First-principles data

With PBEsol, we obtain for yttrium orthotantalate (space group #115) (remark: doubtful) an effective mass of electrons of 0.65 m0.